First-principles data

1. CH<sub>3</sub>C(ads) → CH<sub>3</sub>(ads) + C(ads) on Mo(111): harmonic transition-state theory on RPBE//rev-vdW-DF2 base-10 logarithm of the forward reaction rate constant in s⁻¹ at 200 °C 3.5, base-10 logarithm of the forward reaction rate constant in s⁻¹ at 300 °C 5.2, base-10 logarithm of the forward reaction rate constant in s⁻¹ at 400 °C 6.5, log10 of the reverse rate constant in s⁻¹ at 300 °C, per site at unit coverages 4.8
2. the reaction Ru(EtCp)(dmpd)* → Ru(EtCp)* + dmpd* on Ru(0001) precovered with 7.5 O per nm², 1.59 nm² cell, dmpd: 2,4-dimethylpentadienyl: harmonic transition-state theory on RPBE//rev-vdW-DF2 (remark: the path may rise further; only an estimate, as no saddle converged; may be too fast, as any rise to the separated fragments isn't counted; the reactant is unbound in this method, so this means little) base-10 logarithm of the forward reaction rate constant in s⁻¹ at 200 °C -7.7, base-10 logarithm of the forward reaction rate constant in s⁻¹ at 300 °C -3.8, base-10 logarithm of the forward reaction rate constant in s⁻¹ at 400 °C -1.1
3. SiHF<sub>2</sub>* dissociation to SiF<sub>2</sub>* + H* at the (211) surface of rhodium: harmonic transition-state theory on rev-vdW-DF2 (remark: this method missed its lab check on barriers; the saddle is mainly another motion than the bond's breaking) base-10 logarithm of the forward reaction rate constant in s⁻¹ at 200 °C 12.0, base-10 logarithm of the forward reaction rate constant in s⁻¹ at 300 °C 12.0, base-10 logarithm of the forward reaction rate constant in s⁻¹ at 400 °C 12.0, log10 of the reverse rate constant in s⁻¹ at 300 °C, per site at unit coverages 0.8
4. surface reaction CH2CNC_ads → CH2C_ads + CN_ads over Ir(111): harmonic transition-state theory on RPBE//rev-vdW-DF2 base-10 logarithm of the forward reaction rate constant in s⁻¹ at 200 °C 7.3, base-10 logarithm of the forward reaction rate constant in s⁻¹ at 300 °C 8.4, base-10 logarithm of the forward reaction rate constant in s⁻¹ at 400 °C 9.2, log10 of the reverse rate constant in s⁻¹ at 300 °C, per site at unit coverages 2.0